Computed values

Task: estimate the HSE06 on r2SCAN geometries result for a Ga atom (neighbours O at 1.88, 1.88, 1.91, 2.02 and 2.12 Å; nearest metal Ga at 2.98 Å; 2.51 Å from the defect) at interstitial H (charge 0; as H on metal; nearest metals Ga at 1.8 Å, Ga at 2.5 Å, Ga at 2.5 Å, Ga at 2.8 Å and Ga at 3.0 Å) in am-Ga2O3 (remark: a learned potential made the glass; this method's Ga and In couplings were 30 to 70% too small in two measured radicals; the isotropic part lacks core polarization; this form is never the stable one in HSE06).
Answer: ⁶⁹Ga isotropic HFC constant -35.0 MHz, ⁶⁹Ga hyperfine tensor principal component with the smallest absolute value -34.0 MHz, ⁶⁹Ga hyperfine tensor eigenvalue of second-largest magnitude -35.1 MHz and largest-magnitude principal value of the ⁶⁹Ga hyperfine tensor -35.7 MHz

Q: What does HSE06 on r2SCAN geometries give for a Ga atom (neighbours O at 1.83, 1.84, 1.86 and 1.90 Å; nearest metal Zn at 3.02 Å; 4.4 Å from the defect) at an O vacancy (charge +1; the missing O was bonded to 2 Ga and 2 Zn; nearest metals Zn at 1.8 Å, Ga at 2.1 Å, Ga at 2.4 Å, Zn at 2.6 Å and Ga at 3.1 Å) in amorphous InGaZnO4 with a low mass density of 5.53 g cm⁻³ (remark: not checked against measurements; a learned potential made the glass; this method's Ga and In couplings were 30 to 70% too small in two measured radicals; the isotropic part lacks core polarization; this form is never the stable one in HSE06)?
A: The ⁶⁹Ga isotropic HFC constant is 32.1 MHz, the ⁶⁹Ga hyperfine tensor principal component with the smallest absolute value is 29.1 MHz, the ⁶⁹Ga hyperfine tensor eigenvalue of second-largest magnitude is 29.2 MHz and the largest-magnitude principal value of the ⁶⁹Ga hyperfine tensor is 37.8 MHz.

Q: What does HSE06 on r2SCAN geometries give for a Ga atom (neighbours O at 1.81, 1.90 and 1.94 Å; nearest metal Ga at 3.06 Å; 1.97 Å from the defect) with the most spin in its sphere at an O vacancy (charge +1; the missing O was bonded to 3 Ga; nearest metals Ga at 1.6 Å, Ga at 2.0 Å, Ga at 2.1 Å, Zn at 3.1 Å and Ga at 3.1 Å) in non-crystalline Ga-Zn oxide of metal composition Ga:Zn = 5:1 (remark: not checked against measurements; a learned potential made the glass; this method's Ga and In couplings were 30 to 70% too small in two measured radicals; the isotropic part lacks core polarization; this form is never the stable one in HSE06)?
A: The ⁶⁹Ga isotropic HFC constant is 3292 MHz, the ⁶⁹Ga hyperfine tensor principal component with the smallest absolute value is 3216 MHz, the ⁶⁹Ga hyperfine tensor eigenvalue of second-largest magnitude is 3216 MHz and the largest-magnitude principal value of the ⁶⁹Ga hyperfine tensor is 3444 MHz.